Calculated properties

r2SCAN gives KCoO$_{2}$ (P4/nmm) a ΔE$_{f}$ of -1.5 eV per atom.